amorphous SiO2 presenting 1.4 free OH per nm², top Si atom (originally bonded to 4 O) carrying 4 tfac (the surface has 4 H on its O atoms; tfac = trifluoroacetylacetonate), 1.45 nm² surface cell by r2SCAN+rVV10 (remark: a state may be metastable; another bridge of the slab opens too; crowded by its periodic images; one patch of a glass that a learned potential made; the site is in a strained three-membered ring; the surface is metastable, as it has a lower form) => Bader partial charge on the silicon atom 3.37 e, Q_Bader(ligands, total) -3.31 e, outward displacement of the Si atom 3.85 angstrom, number of unbroken bonds between the Si atom and the surface 0.0